Computed values

Crystal  Space group  System  Method  Result
α-W2C  P-3m1, No. 164  +1.6% equibiaxial strain in (0001)  optB88-vdW  mean atomic volume 12.9 A^3/atom
beta-Ga2O3  C2/m, No. 12  +2.4% equibiaxial strain in (001)  GFN1-xTB (tight binding)  energy relative to the unstrained structure 9.887 meV per atom; mean in-plane stress σ_∥ (positive = tensile) 5.675 GPa
Ge3Si  P3m1, No. 156  +3.6% strain along [11-20], no Poisson relaxation  PBEsol  energy relative to the unstrained structure 12.51 meV per atom; uniaxial stress (+ tensile, − compressive) 4.919 GPa
Li2AgCd  F-43m, No. 216  -  PET-OMat-S (machine-learned potential)  K_0 40 GPa
TiTaC2  P4/mmm, No. 123  -  r²SCAN  density of electronic states g(E) within roughly 0.2 eV on either side of the Fermi level 0.280 states/eV per atom; mean carrier speed at the Fermi energy 7.206 10⁵ m/s; isotropic shear modulus μ (Hill approximation) 231.3 GPa; VRH-averaged elastic modulus E 553.7 GPa; stiffness matrix element C11 601.6 GPa; stiffness matrix element C12 185.3 GPa
ScGaAl2N4  P-42m, No. 111  -  PBEsol  lowest zone-center optical phonon frequency (negative if imaginary) 206.7 cm^-1; direction-averaged optical dielectric constant 5.705; zero-frequency electronic refractive index (directional average) 2.389; linear birefringence (e-ray index minus o-ray index) 0.015
AuBiSn2O6  Pmm2, No. 25  -  PBE  density 8.518 g/cm³; nearest-neighbor distance averaged over all atoms 2.099 Å; unit-cell edge length a 4.102 Å; cell parameter along the b axis 8.687 Å; unit-cell edge length c 4.045 Å; average Bi-site bond length (2 nearest neighbors) 2.288 Å
MnCoPd2  Pmmm, No. 47  uniaxially strained by +1% along [001]  AM05  density of electronic states g(E) within roughly 0.2 eV on either side of the Fermi level 0.881 states/eV per atom; mean carrier speed at the Fermi energy 2.895 10⁵ m/s; electron spin polarization in an energy window around E_F -60.38 %; largest atomic spin magnetic moment 3.569 μB; energy relative to the unstrained structure 1.041 meV per atom; uniaxial stress (+ tensile, − compressive) 2.414 GPa